Calculated properties

Crystal & Space group & measured & Method & Result \\
\hline
ordered Ga0.5Al0.5N & Pmn21 & - & hybrid DFT (HSE06) & calculated minimum direct band gap 4.12 eV \\
Si5As2 & Cmcm & - & hybrid DFT (HSE06) & calculated minimum direct band gap 0.95 eV \\
NaAlO2 & I-42d & - & hybrid DFT (HSE06) & calculated minimum direct band gap 6.07 eV \\
MgCdS2 & I-42d & - & hybrid DFT (HSE06) & calculated minimum direct band gap 3.23 eV; calculated band gap including spin-orbit coupling 3.21 eV \\
NiK3H4Br & P4/nmm & - & hybrid DFT (HSE06) & calculated minimum direct band gap 3.26 eV \\
HfLuPO2 & P3m1 & - & r2SCAN+rVV10 & calculated minimum direct band gap 1.51 eV \\
Zr5Lu8O22 & Amm2 & - & r2SCAN0 & calculated minimum direct band gap 6.80 eV; ρ 6.62 g/cc; formation energy ΔE_cp relative to the most competing phases 93 meV atom⁻¹ \\
SnCdRu4Ta2 & I41/amd & - & hybrid DFT (HSE06) & calculated minimum direct band gap 0.30 eV \\
HgGe2B2O6 & P21/c & - & hybrid DFT (HSE06) & calculated minimum direct band gap 4.34 eV; ρ 3.41 g/cc \\
LaHS & P-6m2 & - & hybrid DFT (HSE06) & calculated minimum direct band gap 3.45 eV \\
GaAsO4 & I41md & - & hybrid DFT (HSE06) & calculated minimum direct band gap 2.38 eV; calculated band gap including spin-orbit coupling 2.39 eV \\
stannite-type ZnCu2SiTe4 & - & band gap = 1.47 eV (stannite, 300 K, direct) & hybrid DFT (HSE06) & calculated minimum direct band gap 1.11 eV \\
Zn2OSe & I-42d & - & hybrid DFT (HSE06) & calculated minimum direct band gap 1.76 eV; ρ 5.63 g/cc; formation energy ΔE_cp relative to the most competing phases 110 meV atom⁻¹ \\
MoTa2SnTeSe2S3 & P-1 & - & hybrid DFT (HSE06) & calculated minimum direct band gap 0.94 eV \\
SnZnO2 & C2/m & - & hybrid DFT (HSE06) & calculated minimum direct band gap 2.81 eV \\
AlSr2SiBO7 & P21 & - & hybrid DFT (HSE06) & calculated minimum direct band gap 6.41 eV \\